Calculations on EtOH adsorbed on bare amorphous HfO2 (coverage 0.84 per nm², intact) with HSE06-D3//r2SCAN+rVV10 (remark: not checked against measurements; one small patch, and a learned potential made the glass; at best metastable, as a reacted form is lower in r2SCAN+rVV10) yield an adsorption energy E_ads (negative = exothermic) of -1.97 eV.

Calculations on PtF2 adsorbed on the Pt(111) surface with RPBE//rev-vdW-DF2 (remark: the same calculation in rev-vdW-DF2 missed its lab check) yield an E_ads (negative if bound) of -1.64 eV and an energy of formation from Pt(s), HF(g) and H2(g) of 2.23 eV.

With HSE06-D3//r2SCAN+rVV10, we obtain for hexafluoroacetylacetone (enol) adsorbed on fluorinated anatase TiO2(101), with 5.2 terminal F and 5.2 bridging F per nm² (coverage 0.86 per nm², intact) (remark: not checked against measurements) an adsorption energy E_ads (negative = exothermic) of -0.50 eV.

Calculations on SiH3(NMe2) adsorbed on β-Si3N4(0001) with 6.0 Si-H and 6.0 NH per nm² (coverage 0.67 per nm², intact) with RPBE-D3//r2SCAN+rVV10 (remark: not checked against measurements) yield an adsorption energy E_ads (negative = exothermic) of -0.52 eV.

With rev-vdW-DF2, we obtain for CH3NCH2 adsorbed on the Si-terminated Mo3Si(110) surface precovered with 17.7 Si atoms/nm² (1.35 nm² cell) (remark: this method missed its lab check on clean surfaces; the search may have missed a lower arrangement of the layer) an E_ads (negative if bound) of -2.07 eV and a change in adsorbate binding energy from the clean surface (positive = weakened, negative = strengthened) of -0.39 eV.

Calculations on dicobalt hexacarbonyl tert-butylacetylene adsorbed on bare InP(110) (coverage 0.68 per nm², intact) with r2SCAN+rVV10 (remark: this method missed its lab check) yield an adsorption energy E_ads (negative = exothermic) of -0.92 eV.

Calculations on OH on the clean SrO-terminated tetragonal SrTiO3(001) surface (coverage 0.83 per nm², intact) with r2SCAN+rVV10 (remark: not checked against measurements; the real surface's reconstruction is left out) yield an adsorption energy E_ads (negative = exothermic) of -1.83 eV.

Calculations on CH3 on the Al/Rh-terminated (110) surface of RhAl at an initial Cl coverage of 4.0 atoms nm⁻² (1.01 nm² cell) with RPBE//rev-vdW-DF2 (remark: the same calculation in rev-vdW-DF2 missed its lab check on clean surfaces) yield an E_ads (negative if bound) of -1.21 eV and a change in adsorbate binding energy from the clean surface (positive = weakened, negative = strengthened) of 0.15 eV.

With HSE06-D3//r2SCAN+rVV10, we obtain for NH2 adsorbed on GaN(10-10), with one F on each top Ga and one H on each top N (coverage 1.01 per nm², intact) (remark: not checked against measurements) an adsorption energy E_ads (negative = exothermic) of -0.59 eV.

With RPBE-D3//r2SCAN+rVV10, we obtain for acetylacetone (enol) adsorbed on bare α-Al2O3(1-102) (coverage 0.82 per nm², intact) (remark: at best metastable, as a reacted form is lower in r2SCAN+rVV10) an adsorption energy E_ads (negative = exothermic) of -1.65 eV.

Calculations on EtSH adsorbed on fluorinated bixbyite Y2O3(111), with 9.3 F per nm² (coverage 0.52 per nm², intact) with HSE06-D3//r2SCAN+rVV10 (remark: not checked against measurements; one of several forms of this termination) yield an adsorption energy E_ads (negative = exothermic) of -0.81 eV.

With rev-vdW-DF2, we obtain for AlH2(iPr-amd) adsorbed on Al-terminated NiAl(100) (iPr-amd: N,N'-diisopropylacetamidinate) (remark: this method missed its lab check; some starts fell apart, so it may be short-lived) an E_ads (negative if bound) of -3.05 eV and a formation energy referenced to solid Al and gas-phase CH4, NH3 and H2 of 3.17 eV.

With RPBE-D3//r2SCAN+rVV10, we obtain for ZrCl4 on hexagonal La2O3(0001) after fluorination, bearing 15.0 F per square nanometre (coverage 0.83 per nm², intact) (remark: not checked against measurements; one of several forms of this termination; the surface is metastable, as it has a lower form; a bond of the surface opens) an adsorption energy E_ads (negative = exothermic) of -1.16 eV.

Calculations on SiHCl3 on a Si0.5Ge0.5(100) slab with Si-bound OH and Ge-bound H on each dimer, on alternating sides of the row (coverage 0.82 per nm², intact) with rev-vdW-DF2//r2SCAN+rVV10 (remark: not checked against measurements; one random arrangement of the alloy; at best metastable, as a reacted form is lower in r2SCAN+rVV10) yield an adsorption energy E_ads (negative = exothermic) of -0.43 eV.

With RPBE-D3//r2SCAN+rVV10, we obtain for SiH(NMe2)3 adsorbed on α-cristobalite SiO2(101) with 4.9 F per nm² (coverage 0.61 per nm², intact) (remark: not checked against measurements) an adsorption energy E_ads (negative = exothermic) of -0.55 eV.

With r2SCAN+rVV10, we obtain for trisilylamine adsorbed on a free monolayer of WSe2 (coverage 0.66 per nm², intact) (remark: not checked against measurements) an adsorption energy E_ads (negative = exothermic) of -0.45 eV.

Calculations on Sc(acac)3 adsorbed on Al/Sc-terminated Al3Sc(111) precovered with 4.9 CH3 per nm² (2.03 nm² cell, acac: acetylacetonate) with r2SCAN+rVV10//rev-vdW-DF2 (remark: the same calculation in rev-vdW-DF2 missed its lab check on clean surfaces) yield an E_ads (negative if bound) of -1.62 eV.

With RPBE//rev-vdW-DF2, we obtain for SiH3CH3 adsorbed on Si-terminated tetragonal WSi2(112) precovered with 4.0 N(CH3)2 per nm² (1.24 nm² cell) (remark: the same calculation in rev-vdW-DF2 missed its lab check on clean surfaces) an E_ads (negative if bound) of 0.20 eV and a change in adsorbate binding energy from the clean surface (positive = weakened, negative = strengthened) of 0.05 eV.

Calculations on AlH(CH3)2 adsorbed on Al-terminated Ni2Al3(10-11) with rev-vdW-DF2 (remark: this method missed its lab check) yield an E_ads (negative if bound) of -1.83 eV and an energy of formation from Al(s), CH4(g) and H2(g) of -0.04 eV.

Calculations on TiI4 on Si(111) terminated by one H atom per surface Si atom (coverage 0.87 per nm², intact) with ωB97M-V//r2SCAN+rVV10 (remark: not checked against measurements) yield an adsorption energy E_ads (negative = exothermic) of -0.56 eV.

Calculations on ZrCpCl3 adsorbed on Si-terminated ZrSi2(021) (axes c < a < b) with RPBE//rev-vdW-DF2 (remark: the same calculation in rev-vdW-DF2 missed its lab check) yield an E_ads (negative if bound) of 0.10 eV and a formation energy referenced to solid Zr and gas-phase CH4, HCl and H2 of 1.32 eV.

Calculations on O3 adsorbed on bare Ag(111) (coverage 0.87 per nm², intact) with rev-vdW-DF2 (remark: the same calculation in r2SCAN+rVV10 missed its lab check) yield an adsorption energy E_ads (negative = exothermic) of -1.68 eV.

Calculations on HI(ad) on a Rh(111) slab preloaded with 1.9 acac ligands per nm² (1.57 nm² cell, acac: acetylacetonate) with optB88-vdW//rev-vdW-DF2 (remark: the same calculation in rev-vdW-DF2 missed its lab check on clean surfaces) yield an E_ads (negative if bound) of -0.69 eV.

With r2SCAN+rVV10, we obtain for (benzene)(1,3-cyclohexadiene)ruthenium adsorbed on bare β-Mo2N(001) (coverage 0.69 per nm², intact) (remark: this method missed its lab check; partly dissociated, with a bond stretched by over 18%; the surface is metastable, as it has a lower form) an adsorption energy E_ads (negative = exothermic) of -3.61 eV.

With r2SCAN+rVV10//rev-vdW-DF2, we obtain for CH3I adsorbed on Al-terminated D023-ZrAl3(110) (remark: the same calculation in rev-vdW-DF2 missed its lab check) an E_ads (negative if bound) of -0.52 eV and a formation energy relative to CH4(g), HI(g) and H2(g) of 0.22 eV.

Calculations on CH3 on MeCp-covered Ru(0001) (MeCp coverage 1.9 nm⁻²) (1.59 nm² cell) with RPBE//rev-vdW-DF2 (remark: the same calculation in rev-vdW-DF2 missed its lab check on clean surfaces) yield an E_ads (negative if bound) of -1.55 eV.

Calculations on MoO2(acac)2 adsorbed on Mo(110) precovered with 9.1 NH per nm² (1.75 nm² cell, acac: acetylacetonate) with RPBE//rev-vdW-DF2 (remark: the same calculation in rev-vdW-DF2 missed its lab check on clean surfaces; the layer rearranges into a higher form than its reference, and a lower one may exist; the layer has a lower arrangement that the search missed) yield an E_ads (negative if bound) of -0.77 eV.

With optB88-vdW//rev-vdW-DF2, we obtain for TaF5 on Al-terminated Al3Ta(110) with a preadsorbed C2H5 density of 2.9 × 10¹⁴ cm⁻² (1.4 nm² cell) (remark: the same calculation in rev-vdW-DF2 missed its lab check on clean surfaces) an E_ads (negative if bound) of -2.27 eV and a change in adsorbate binding energy from the clean surface (positive = weakened, negative = strengthened) of 0.08 eV.

With optB88-vdW//rev-vdW-DF2, we obtain for adsorbed Mo(CO)6 on Si-terminated Mo5Si3(110) (remark: the same calculation in rev-vdW-DF2 missed its lab check) an E_ads (negative if bound) of -0.50 eV and a formation energy referenced to solid Mo and gas-phase CH4, H2O and H2 of 10.23 eV.

Calculations on the Si2Cl6 adsorbate on a tetragonal MoSi2(112) slab with Si termination and a pre-existing F adlayer of 12.1 atoms nm⁻² (1.24 nm² cell) with r2SCAN+rVV10//rev-vdW-DF2 (remark: the same calculation in rev-vdW-DF2 missed its lab check on clean surfaces; the surface itself rearranges; may include a further rebuilding of the surface) yield an E_ads (negative if bound) of -0.72 eV and a change in adsorbate binding energy from the clean surface (positive = weakened, negative = strengthened) of -0.12 eV.

Calculations on Si2H6 adsorbed on Ni/Si-terminated NiSi(111) precovered with 0.6 iPr-dad per nm² (1.54 nm² cell, iPr-dad: 1,4-diisopropyl-1,4-diazabutadiene) with rev-vdW-DF2 (remark: this method missed its lab check on clean surfaces; an adsorbed state may be short-lived) yield an E_ads (negative if bound) of -0.49 eV.

With HSE06-D3//r2SCAN+rVV10, we obtain for Si(OEt)4 adsorbed on bare wurtzite ZnO(10-10) (coverage 0.54 per nm², intact) (remark: not checked against measurements) an adsorption energy E_ads (negative = exothermic) of -2.90 eV.